First-principles data

formula; symmetry; case; method; formation energy [eV]
Ga9 Ru2 Tm3; Immm, No. 71; neutral thulium monovacancy, Tm-rich; r2SCAN; 3.69
Cd3 Ga2 Te6; C2, No. 5; neutral tellurium monovacancy, Te-rich; r²SCAN+rVV10; 2.07